Simulation summary

Within r2SCAN+rVV10, a Cl atom (bonded to Hf of the surface) of intact adsorbed SiH3Cl on hydroxylated m-HfO₂(-111) with terminal and bridging OH coverages of 2.3 and 2.3 nm⁻² (coverage 0.76 per nm²) (remark: partly dissociated, with a bond stretched by over 18%; at best metastable, as a reacted form is lower) is found to have a Cl–Hf bond length to the surface of 2.55 Å and a perpendicular height above the outermost heavy atom of the adsorbate-free substrate of 0.9 Å.